Calculated properties

[r2SCAN+rVV10] yttrium-doped Hf0.5Zr0.5O2 in the polar Pca2_1 phase, Y on 18.8% of cation sites with compensating V_O on 4.69% of O sites, stress-free, one quasi-random Hf13Zr13Y6O61 cell, single domain, axis 1 the long one and 3 along the polarization as counted from fluorite (remark: the polar phase is strongly distorted; a more distorted form of the stress-free polar phase is lower; functionals disagree widely): e33^clamped-ion = 0.43 C/m², e33^int = -1.15 C/m²
[r2SCAN+rVV10] wurtzite-structure GaN with 4.17% of its cation sites occupied by Er, stress-free, one quasi-random Ga46Er2N48 cell, single domain: e33^clamped-ion = -0.87 C/m², e33^int = 1.76 C/m², unrelaxed-ion elastic constant C33 = 446 GPa
[r2SCAN+rVV10] polar orthorhombic HfO2 (space group 29) with a cation-site Si fraction of 6.25%, (001) film at -2% biaxial strain, one quasi-random Hf30Si2O64 cell, single domain, axis 1 the long one and 3 along the polarization as counted from fluorite: e33^clamped-ion = 0.58 C/m², e33^int = -1.55 C/m², unrelaxed-ion elastic constant C33 = 476 GPa
[r2SCAN+rVV10] wurtzite AlN with Zn on 16.7% of the cation sites and Zr on 16.7% of the cation sites, (0001) film at +3% biaxial strain, one quasi-random Al32Zn8Zr8N48 cell, single domain: e33^clamped-ion = -0.42 C/m², e33^int = 3.34 C/m², unrelaxed-ion elastic constant C33 = 366 GPa